- (110) Co₃Ga₂Al surface in P4/mmm, film thickness 8.0 Å: DFT (PBEsol) N(E) within ~0.2 eV of E_F 0.792 states/eV per atom
- (10-10) SrAu₂Cu surface in R-3m, film thickness 6.4 Å: r2SCAN+SOC (remark: doubtful) N(E) within ~0.2 eV of E_F 0.379 states/eV per atom